1. Mg₃HfO₂(BO₃)₂ in No. 14: r2SCAN+rVV10 cell volume per atom 9.9 Å³/atom
2. MnPd2 in Pnma, (210) surface: DFT-r2SCAN γ_surf 1.53 J/m2
3. Th₅Bi₃ in No. 193, (0001)-oriented surface: DFT-r2SCAN (remark: on (0001), next to Th) r2SCAN CH₄(g) dissociative chemisorption barrier 0.54 eV, kinetic barrier to dissociation of surface-bound CH₄ with the r2SCAN meta-GGA 0.69 eV, energy of the CH₄ dissociation transition state with the r2SCAN functional 0.54 eV, E_FS(CH₄ dissociation, adjacent fragments, r²SCAN) -1.08 eV
4. HgCd₃Se₄ in No. 215: r2SCAN+rVV10 cell volume per atom 28.6 Å³/atom
5. Ca₆MnN₅ in No. 193: DFT-r2SCAN magnetization M 0.00 μ_B/atom
6. KCu2Rh6O12 in C2/m: DFT-r2SCAN ΔH_f -0.90 eV/atom
7. SrZr₄N₆ in No. 10: DFT-r2SCAN elastic shear modulus 82 GPa, Young modulus 209 GPa
8. Sr4ZnPbN2 in Cmmm, elements: metals: r2SCAN+rVV10 minimum anti-site pair energy 1.40 eV
9. Mg₄W₃Mo₂N₁₀H₂ in No. 63: r2SCAN+rVV10 cell volume per atom 9.2 Å³/atom
10. MgNbOsIr in F-43m: DFT-r2SCAN magnetization M 0.00 μ_B/atom
11. ZrSn₃O₈ in No. 65: DFT-r2SCAN bulk modulus B 208 GPa
12. Rb₃Zr₂I₇ in No. 10: r2SCAN+rVV10 elastic shear modulus 10 GPa, Young modulus 24 GPa
13. Cu₃O₂(O₂) in No. 2, (011̄)-oriented surface: r2SCAN+U+rVV10 γ_surf 1.34 J/m2
14. Na₂Th₂Ir₅Si₅ in No. 38: r2SCAN+rVV10 bulk modulus B 107 GPa
15. RaMg₂Sb₂ in No. 164: DFT-r2SCAN ρ 5.08 g/cm3, E_hull (compound itself excluded from the hull) -108 meV atom⁻¹, atomisation energy per atom 2.91 eV/atom
16. rock salt SrO in No. 225: G0W0@r2SCAN (with r2SCAN's spin-orbit coupling added) calculated E_g^dir (G0W0+SOC) 5.71 eV, calculated direct QP gap minus fundamental QP gap (G_0W_0, SOC included) 0.11 eV
17. SrZn₂N₂ in No. 62: DFT-HSE06 magnetization M 0.00 μ_B/atom
18. LuAuO₂ in No. 194: DFT-r2SCAN elastic shear modulus 32 GPa, Young modulus 88 GPa
19. Sr₂Ho₃Ir₄Ge₁₀ in No. 127, face: (0 0 1): DFT-r2SCAN contribution of {001} to the surface area of the equilibrium crystal shape (ECS) 1 %
20. SnGe7 in P-43m: DFT-r2SCAN elastic shear modulus 48 GPa, Young modulus 116 GPa
21. Ta3Ge in P42/n, (210) surface: DFT-r2SCAN (remark: perhaps lowered by a distortion) γ_surf 2.50 J/m2
22. Sr3Po2Br2 in R-3m: r2SCAN+rVV10 bulk modulus B 31 GPa
23. Rb₂TiO₃ in No. 15: DFT-r2SCAN magnetization M 0.00 μ_B/atom
24. YPdPt₂ in No. 123, (111)-oriented surface: DFT (LDA) work function 4.61 eV
25. RbBa₂Sr₂Ca₂H₅S₄ in No. 12: DD-RSH-CAM with spin-orbit coupling calculated bandgap difference (lowest direct − fundamental, DD-RSH-CAM) 0.00 eV
26. Th2CdZnAs2N2 in R3m: DFT-HSE06 calculated energy gap 1.18 eV
27. Cs₁₀ICl₉ in No. 123: r2SCAN+rVV10 bulk modulus B 20 GPa
28. Ti₃W₂NiCu₃ in No. 63: DFT-r2SCAN ρ 10.08 g/cm3, E_hull (compound itself excluded from the hull) -1 meV atom⁻¹, atomisation energy per atom 5.33 eV/atom, DOS at the Fermi level 0.49 per eV per atom
29. Mg₂SeS in No. 26: DFT-r2SCAN magnetization M 0.00 μ_B/atom
30. CsRb₂CaH₅ in No. 71, (110)-oriented surface: r2SCAN+rVV10 E_vac − E_VBM 3.58 eV
31. Ni4Rh in I4/m, interstitial H: DFT-r2SCAN (remark: in a cell of 15 atoms) H binding energy (one added atom) -0.19 eV, excess volume of the cell with one added H atom over the pristine cell 2.2 Å3
32. Ce7Y2Pt2Pa2O24 in Cm: DFT-r2SCAN bulk modulus B 185 GPa